Relaxed structures from a DFT study of an adlayer of Cp on Al-terminated NiAl(100)

They can include metastable forms and reference structures, such as a clean host or a free molecule. Learned potentials proposed many of the starting structures, and made any amorphous part.

A slab (Al72C40H40Ni54), relaxed in rev-vdW-DF2 with the first 72 atoms held:
206
Lattice="12.2214 0 0 0 12.2214 0 0 0 27.5" pbc="T T F"
Al 2.037 0 6
Al 6.111 0 6
Al 10.184 0 6
Al 0 2.037 6
Al 4.074 2.037 6
Al 8.148 2.037 6
Al 2.037 4.074 6
Al 6.111 4.074 6
Al 10.184 4.074 6
Al 0 6.111 6
Al 4.074 6.111 6
Al 8.148 6.111 6
Al 2.037 8.148 6
Al 6.111 8.148 6
Al 10.184 8.148 6
Al 0 10.184 6
Al 4.074 10.184 6
Al 8.148 10.184 6
Ni 0 0 7.44
Ni 4.074 0 7.44
Ni 8.148 0 7.44
Ni 2.037 2.037 7.44
Ni 6.111 2.037 7.44
Ni 10.184 2.037 7.44
Ni 0 4.074 7.44
Ni 4.074 4.074 7.44
Ni 8.148 4.074 7.44
Ni 2.037 6.111 7.44
Ni 6.111 6.111 7.44
Ni 10.184 6.111 7.44
Ni 0 8.148 7.44
Ni 4.074 8.148 7.44
Ni 8.148 8.148 7.44
Ni 2.037 10.184 7.44
Ni 6.111 10.184 7.44
Ni 10.184 10.184 7.44
Al 2.037 0 8.881
Al 6.111 0 8.881
Al 10.184 0 8.881
Al 0 2.037 8.881
Al 4.074 2.037 8.881
Al 8.148 2.037 8.881
Al 2.037 4.074 8.881
Al 6.111 4.074 8.881
Al 10.184 4.074 8.881
Al 0 6.111 8.881
Al 4.074 6.111 8.881
Al 8.148 6.111 8.881
Al 2.037 8.148 8.881
Al 6.111 8.148 8.881
Al 10.184 8.148 8.881
Al 0 10.184 8.881
Al 4.074 10.184 8.881
Al 8.148 10.184 8.881
Ni 0 0 10.321
Ni 4.074 0 10.321
Ni 8.148 0 10.321
Ni 2.037 2.037 10.321
Ni 6.111 2.037 10.321
Ni 10.184 2.037 10.321
Ni 0 4.074 10.321
Ni 4.074 4.074 10.321
Ni 8.148 4.074 10.321
Ni 2.037 6.111 10.321
Ni 6.111 6.111 10.321
Ni 10.184 6.111 10.321
Ni 0 8.148 10.321
Ni 4.074 8.148 10.321
Ni 8.148 8.148 10.321
Ni 2.037 10.184 10.321
Ni 6.111 10.184 10.321
Ni 10.184 10.184 10.321
Al 2.025 0.037 11.739
Al 10.212 4.049 11.747
Al 6.09 4.072 11.724
Al 0.018 6.089 11.734
Al 4.076 6.097 11.743
Al 8.143 6.124 11.709
Al 2.038 8.138 11.743
Al 6.107 8.152 11.741
Al 10.16 8.169 11.74
Al 4.074 10.179 11.718
Al 8.15 10.197 11.739
Al 12.2 10.203 11.729
Al 6.148 12.199 11.743
Al 10.196 -0.001 11.77
Al 0.003 2.046 11.786
Al 4.053 2.046 11.753
Al 8.171 2.019 11.759
Al 2.028 4.069 11.772
Ni 8.143 4.085 13.039
Ni 2.015 10.203 13.044
Ni 4.132 0.005 13.144
Ni 10.217 6.126 13.132
Ni 12.175 8.134 13.137
Ni 6.097 1.988 13.153
Ni 4.052 4.08 13.231
Ni 2.094 6.107 13.217
Ni 6.092 6.148 13.207
Ni 4.098 8.125 13.2
Ni 8.072 8.133 13.236
Ni 6.056 10.135 13.211
Ni 10.202 10.213 13.248
Ni 8.272 0.046 13.3
Ni 12.185 0.052 13.282
Ni 10.231 1.976 13.299
Ni 1.977 2.083 13.333
Ni 0.012 4.053 13.298
Al 8.128 10.186 14.434
Al 6.158 4.052 14.469
Al 10.116 4.06 14.527
Al 0.032 6.148 14.536
Al 8.152 6.065 14.478
Al 0.047 10.171 14.511
Al 3.983 10.155 14.503
Al 2.057 12.187 14.505
Al 4.048 1.985 14.599
Al 8.152 2.095 14.624
Al 4.113 6.175 14.635
Al 10.11 8.119 14.578
Al 2.023 8.174 14.574
Al 6.198 12.192 14.559
Al 2.061 4.119 14.7
Al 6.102 8.145 14.733
Al 12.207 2.031 14.811
Al 10.225 12.195 14.861
H 10.971 5.566 16
H 4.857 11.616 16.008
H 5.47 2.34 16.093
H 4.511 4.625 16.057
H 11.496 8.522 16.069
H 1.716 5.795 16.297
C 8.103 3.116 16.407
C 6.824 3.991 16.441
C 9.282 4.134 16.431
C 2.046 9.121 16.394
H 5.896 9.677 16.43
C 3.211 10.158 16.421
H 9.826 10.539 16.429
C 5.445 0.189 16.533
C 10.877 7.732 16.541
C 0.762 9.987 16.453
C 4.838 1.553 16.558
H 0.046 3.52 16.575
C 2.418 5.007 16.648
C 3.877 5.384 16.582
C 8.644 5.462 16.643
C 11.499 6.377 16.561
C 2.558 11.478 16.643
H 7.76 0.053 16.659
C 7.274 5.364 16.659
C 1.191 11.357 16.69
C 6.187 8.669 16.779
H 2.417 2.336 16.94
C 0.152 2.456 16.869
H 6.62 6.212 16.871
H 9.144 6.378 16.945
H 8.421 9.06 16.95
C 9.898 11.544 16.901
H 0.509 12.171 16.932
H 3.067 0.158 16.974
H 6.076 3.688 17.179
H 10.042 3.917 17.19
H 0.015 9.663 17.175
H 3.967 9.958 17.188
H 8.148 2.429 17.268
H 2.102 8.424 17.252
C 8.582 12.064 17.329
C 7.512 8.703 17.427
C 1.479 2.191 17.46
H 4.219 8.025 17.737
C 5.289 8.175 17.841
C 4.662 1.866 17.946
H 10.349 2.127 17.894
C 4.335 5.39 17.943
C 11.469 5.965 17.926
C 10.632 8.071 17.912
C 5.526 11.986 17.895
C 11.434 2.12 17.965
C 2.148 4.832 18.054
H 5.814 10.985 18.22
C 10.626 11.408 18.186
H 4.351 2.838 18.328
H 11.597 4.939 18.264
H 5.371 5.479 18.253
H 10.311 9.052 18.263
H 11.629 11.024 18.322
H 1.171 4.655 18.483
C 8.564 0.029 18.684
C 5.056 0.783 18.735
C 1.334 1.748 18.745
C 10.977 6.999 18.734
C 7.408 8.247 18.712
C 3.288 5.082 18.813
C 6.025 7.924 18.97
C 12.15 1.728 19.063
C 9.819 11.799 19.217
H 7.742 0.443 19.263
H 2.14 1.448 19.415
H 8.222 8.149 19.429
H 5.008 0.736 19.823
H 10.851 6.955 19.815
H 3.358 5.018 19.898
H 5.636 7.534 19.911
H 11.729 1.403 20.012
H 10.093 11.798 20.272

A slab (Al72C40H40Ni54), relaxed in rev-vdW-DF2 with the first 72 atoms held:
206
Lattice="12.2214 0 0 0 12.2214 0 0 0 27.5" pbc="T T F"
Al 2.037 0 6
Al 6.111 0 6
Al 10.184 0 6
Al 0 2.037 6
Al 4.074 2.037 6
Al 8.148 2.037 6
Al 2.037 4.074 6
Al 6.111 4.074 6
Al 10.184 4.074 6
Al 0 6.111 6
Al 4.074 6.111 6
Al 8.148 6.111 6
Al 2.037 8.148 6
Al 6.111 8.148 6
Al 10.184 8.148 6
Al 0 10.184 6
Al 4.074 10.184 6
Al 8.148 10.184 6
Ni 0 0 7.44
Ni 4.074 0 7.44
Ni 8.148 0 7.44
Ni 2.037 2.037 7.44
Ni 6.111 2.037 7.44
Ni 10.184 2.037 7.44
Ni 0 4.074 7.44
Ni 4.074 4.074 7.44
Ni 8.148 4.074 7.44
Ni 2.037 6.111 7.44
Ni 6.111 6.111 7.44
Ni 10.184 6.111 7.44
Ni 0 8.148 7.44
Ni 4.074 8.148 7.44
Ni 8.148 8.148 7.44
Ni 2.037 10.184 7.44
Ni 6.111 10.184 7.44
Ni 10.184 10.184 7.44
Al 2.037 0 8.881
Al 6.111 0 8.881
Al 10.184 0 8.881
Al 0 2.037 8.881
Al 4.074 2.037 8.881
Al 8.148 2.037 8.881
Al 2.037 4.074 8.881
Al 6.111 4.074 8.881
Al 10.184 4.074 8.881
Al 0 6.111 8.881
Al 4.074 6.111 8.881
Al 8.148 6.111 8.881
Al 2.037 8.148 8.881
Al 6.111 8.148 8.881
Al 10.184 8.148 8.881
Al 0 10.184 8.881
Al 4.074 10.184 8.881
Al 8.148 10.184 8.881
Ni 0 0 10.321
Ni 4.074 0 10.321
Ni 8.148 0 10.321
Ni 2.037 2.037 10.321
Ni 6.111 2.037 10.321
Ni 10.184 2.037 10.321
Ni 0 4.074 10.321
Ni 4.074 4.074 10.321
Ni 8.148 4.074 10.321
Ni 2.037 6.111 10.321
Ni 6.111 6.111 10.321
Ni 10.184 6.111 10.321
Ni 0 8.148 10.321
Ni 4.074 8.148 10.321
Ni 8.148 8.148 10.321
Ni 2.037 10.184 10.321
Ni 6.111 10.184 10.321
Ni 10.184 10.184 10.321
Al 2.032 0.03 11.709
Al 12.211 2.043 11.745
Al 4.067 2.055 11.742
Al 10.202 4.049 11.73
Al 6.078 4.076 11.727
Al 0.036 6.096 11.735
Al 8.143 6.14 11.708
Al 6.101 8.154 11.745
Al 10.178 8.166 11.742
Al 4.091 10.16 11.73
Al 12.189 10.187 11.727
Al 6.147 12.207 11.735
Al 8.162 2.018 11.754
Al 2.042 4.09 11.766
Al 4.063 6.093 11.764
Al 2.051 8.129 11.754
Al 8.153 10.201 11.766
Al 10.173 12.203 11.764
Ni 8.129 4.106 13.03
Ni 2.019 10.217 13.03
Ni 6.109 2.012 13.141
Ni 10.255 6.108 13.133
Ni -0.001 8.122 13.141
Ni 4.144 12.219 13.133
Ni 12.167 0.024 13.197
Ni 2.009 2.1 13.211
Ni 0.018 4.049 13.223
Ni 6.056 6.135 13.196
Ni 8.12 8.21 13.21
Ni 6.128 10.16 13.222
Ni 8.236 0.011 13.32
Ni 10.181 1.952 13.255
Ni 4.023 4.075 13.316
Ni 2.126 6.121 13.32
Ni 4.07 8.063 13.255
Ni 10.134 10.185 13.315
Al 2.064 0 14.435
Al 8.175 6.111 14.435
Al 6.132 4.096 14.479
Al 10.103 4.058 14.492
Al 0.086 6.102 14.549
Al 0.021 10.206 14.48
Al 3.992 10.168 14.493
Al 6.196 12.213 14.549
Al 4.096 1.974 14.569
Al 12.195 1.992 14.607
Al 8.131 2.119 14.615
Al 6.085 8.103 14.605
Al 10.207 8.085 14.569
Al 2.021 8.23 14.614
Al 2.017 4.082 14.713
Al 8.127 10.193 14.712
Al 4.073 6.043 14.846
Al 10.184 12.153 14.845
H 5.589 2.368 16.016
H 11.026 5.544 16.025
H 11.7 8.479 16.018
H 4.917 11.654 16.027
H 2.398 2.505 16.149
H 8.507 8.614 16.145
H 11.725 3.408 16.16
H 5.611 9.515 16.161
C 8.088 3.169 16.397
C 6.861 4.125 16.368
C 1.977 9.278 16.397
C 0.75 10.236 16.369
C 5.515 0.223 16.538
C 9.329 4.104 16.459
C 11.626 6.332 16.537
C 3.219 10.213 16.459
C 4.982 1.617 16.56
C 0.235 2.696 16.607
C 1.655 3.194 16.631
C 7.416 5.477 16.563
C 11.094 7.727 16.562
C 6.345 8.806 16.607
C 7.765 9.305 16.626
C 1.306 11.587 16.564
H 0.72 0.269 16.736
H 10.396 1.223 16.72
C 8.781 5.457 16.675
H 6.83 6.38 16.736
H 4.286 7.335 16.721
C 2.671 11.566 16.676
H 3.236 0.224 16.978
C 10.076 0.194 16.984
H 7.837 0.544 16.995
C 3.967 6.306 16.984
H 9.345 6.337 16.977
H 1.727 6.653 16.993
H 6.091 3.917 17.117
H 12.203 10.027 17.118
H 10.073 3.824 17.217
H 3.962 9.932 17.217
H 8.062 2.525 17.29
H 1.951 8.635 17.29
C 8.716 0.256 17.555
C 2.606 6.365 17.554
C 4.952 1.979 17.946
C 11.763 5.929 17.895
C 11.065 8.085 17.948
C 5.651 12.045 17.897
C 12.095 2.498 17.987
C 2.022 3.218 18.015
C 5.988 8.61 17.989
C 8.137 9.333 18.01
C 4.778 5.816 18.133
C 10.887 11.924 18.132
H 12.003 4.919 18.217
H 5.854 5.724 18.178
H 5.892 11.035 18.221
H 11.964 11.83 18.176
H 11.09 2.283 18.35
H 4.834 2.997 18.314
H 10.947 9.103 18.318
H 3.02 3.432 18.373
H 4.985 8.394 18.355
H 9.135 9.549 18.364
C 5.319 0.89 18.74
C 11.432 6.994 18.74
C 0.959 2.79 18.814
C 7.076 8.905 18.812
C 2.618 5.971 18.863
C 8.728 12.086 18.865
C 3.971 5.634 19.222
C 10.082 11.747 19.223
H 1.755 5.913 19.524
H 7.866 12.03 19.527
H 5.367 0.883 19.828
H 11.479 6.986 19.828
H 0.968 2.716 19.902
H 7.087 8.833 19.9
H 4.307 5.312 20.209
H 10.418 11.425 20.21
